{"compound": "ordered Ge0.75Si0.25O2", "space_group": "P2/m, No. 10", "system": "under biaxial strain of +2.4% in the (010) plane", "method": "PET-OMAD-S (machine-learned potential)", "ΔE vs. the undeformed cell [meV/atom]": 11.61, "mean in-plane stress (negative in compression) [GPa]": 8.069}
{"compound": "Li2MnCl4", "space_group": "Fmmm, No. 69", "system": "biaxially strained by +3% in the (001) plane, cell otherwise fixed", "method": "MACE-MPA-0 (machine-learned potential)", "ΔE vs. the undeformed cell [meV/atom]": 8.287, "mean in-plane stress (negative in compression) [GPa]": 1.938}
{"compound": "anatase-type zirconium oxide", "space_group": "I41/amd, No. 141", "system": "+3% uniaxial strain parallel to [001]", "method": "DFT-r2SCAN", "ΔE vs. the undeformed cell [meV/atom]": 4.901, "stress along the uniaxial loading direction (positive for tension) [GPa]": 3.919}
{"compound": "3R-WS2", "space_group": "R3m", "system": "-4.5% biaxial strain in the (0001) plane", "method": "DFT (LDA)", "ΔE vs. the undeformed cell [meV/atom]": 74.17, "mean in-plane stress (negative in compression) [GPa]": -16.75}
{"compound": "ordered Mg0.5Cd0.5Se", "space_group": "R3m, No. 160", "system": "under biaxial strain of -0.5% in the (10-10) plane", "method": "DFT-PBE", "ΔE vs. the undeformed cell [meV/atom]": 0.296, "mean in-plane stress (negative in compression) [GPa]": -0.335}
{"compound": "In6P5As", "space_group": "C222, No. 21", "system": "under biaxial strain of -1.6% in the (001) plane", "method": "GFN1-xTB (tight binding)", "ΔE vs. the undeformed cell [meV/atom]": 3.197, "mean in-plane stress (negative in compression) [GPa]": -1.207}
{"compound": "hafnium orthosilicate", "space_group": "P21, No. 4", "system": "under biaxial strain of -1% in the (001) plane", "method": "DFT-PBEsol", "ΔE vs. the undeformed cell [meV/atom]": 0.314, "mean in-plane stress (negative in compression) [GPa]": -0.258}
{"compound": "AlGaMgO4", "space_group": "R3m, No. 160", "system": "biaxially strained by +2.4% in the (11-20) plane, cell otherwise fixed", "method": "PET-MAD-S 1.6 (machine-learned potential)", "ΔE vs. the undeformed cell [meV/atom]": 14.27, "mean in-plane stress (negative in compression) [GPa]": 8.758}
{"compound": "ordered BaZr0.5Ti0.5O3", "space_group": "P4/mmm, No. 123", "system": "uniaxial ε_[110] = +1.6%, ε⊥ = 0", "method": "rigid-ion Morse (force field)", "ΔE vs. the undeformed cell [meV/atom]": 3.211, "stress along the uniaxial loading direction (positive for tension) [GPa]": 4.561}
{"compound": "zincospiroffite (Zn2Te3O8)", "system": "under biaxial strain of +3% in the (001) plane", "method": "DFT-PBEsol", "ΔE vs. the undeformed cell [meV/atom]": 7.442, "mean in-plane stress (negative in compression) [GPa]": 2.708}
{"compound": "ordered Ga0.75Al0.25P0.75As0.25", "space_group": "Cm, No. 8", "system": "under biaxial strain of +2.4% in the (001) plane", "method": "GFN1-xTB (tight binding)", "ΔE vs. the undeformed cell [meV/atom]": 7.573, "mean in-plane stress (negative in compression) [GPa]": 2.199}
{"compound": "ordered In0.5Ga0.25Al0.25N", "space_group": "P3m1, No. 156", "system": "uniaxial ε_[0001] = +2.4%, ε⊥ = 0", "method": "GFN1-xTB (tight binding)", "ΔE vs. the undeformed cell [meV/atom]": 4.294, "stress along the uniaxial loading direction (positive for tension) [GPa]": 3.784}
{"compound": "MnNi4Co5", "space_group": "P3m1, No. 156", "system": "-3% uniaxial strain parallel to [1-100]", "method": "MEAM (force field)", "ΔE vs. the undeformed cell [meV/atom]": 7.828, "stress along the uniaxial loading direction (positive for tension) [GPa]": -7.546}
{"compound": "ordered Ga0.5Al0.5P", "space_group": "P3m1, No. 156", "system": "+0.5% uniaxial strain parallel to [0001]", "method": "GFN1-xTB (tight binding)", "ΔE vs. the undeformed cell [meV/atom]": 0.226, "stress along the uniaxial loading direction (positive for tension) [GPa]": 0.655}
{"compound": "beta-tin Si", "space_group": "I41/amd", "system": "+3% uniaxial strain along [110]", "method": "MACE-MPA-0 (machine-learned potential)", "ΔE vs. the undeformed cell [meV/atom]": 5.584, "stress along the uniaxial loading direction (positive for tension) [GPa]": 3.802}
{"compound": "ordered W0.5Mo0.5SSe", "space_group": "Cm, No. 8", "system": "uniaxial ε_[001] = +3.6%, ε⊥ = 0", "method": "PET-OMAD-S+D3(BJ) (machine-learned potential)", "ΔE vs. the undeformed cell [meV/atom]": 15.03, "stress along the uniaxial loading direction (positive for tension) [GPa]": 7.438}